Simulation summary

Compound & Space group & Theory & Result \\
\hline
CuCoB2O5 & P21/c & r2SCAN+U & volume 10 Å³ per atom \\
Gd$_{2}$W$_{2}$O$_{9}$ & #14 & r²SCAN & bulk modulus 132 GPa \\
CuIn2Ge2N5 & Cmc21 & PET-MAD, harmonic, on a structure that the potential relaxed and DFT didn't & lowest optical phonon at Γ (negative if imaginary) by a learned potential 65 cm⁻¹; highest phonon at Γ without the LO shift by a learned potential 848 cm⁻¹; lowest phonon among the waves that double the cell (negative if imaginary) by a learned potential 44 cm⁻¹; most imaginary phonon (negative, or 0 if there is none) by a learned potential 0 cm⁻¹; top of the phonon spectrum by a learned potential 861 cm⁻¹; mean phonon frequency by a learned potential 384 cm⁻¹ \\
ScBeAlC$_{2}$ & #156 & r²SCAN & shear modulus 158 GPa; Young's modulus 369 GPa \\